Calculated properties

Q: What does CHGNet 0.3.0 (machine-learned potential) give for CaCu5-type Co5La ((0001) plane strained biaxially by +2%)?
A: The energy relative to the unstrained structure is 5.402 meV/atom and the average in-plane normal stress (+ tensile, − compressive) is 3.079 GPa.